First-principles data

[DFT-r2SCAN] Ta2NbW (P4/mmm): electronic density of states N(EF) with SO coupling = 1.08 per eV per atom, cohesive energy including spin-orbit coupling = 7.29 eV per atom
[r2SCAN+rVV10] SnBi2Te (P4/nmm): unscreened intraband plasma energy = 3.62 eV, smallest principal value of unscreened ħω_p = 0.31 eV, lowest plasmon frequency = 14.43 eV, plasmonic figure of merit −ε′/ε″ at 633 nm = 1.1, solar absorptance αs (opaque) = 21 %, T_vis of a 10 nm film = 16 %
[DFT-r2SCAN] Er2NiSn6 (Cmmm): dip position in the reflection spectrum = 460 nm, reflectivity at the dip wavelength = 54 %
[DFT-r2SCAN] YMn6Al6 (Imm2) (remark: metallic, and in good metals electrons carry most of the heat): ratio of bulk modulus to shear modulus = 1.11, longitudinal speed of sound = 6.37 km/s, transverse elastic wave velocity vt = 4.07 km/s, average speed of sound = 4.48 km/s, Debye temperature = 533 K, minimum lattice thermal conductivity = 1.3 W/m·K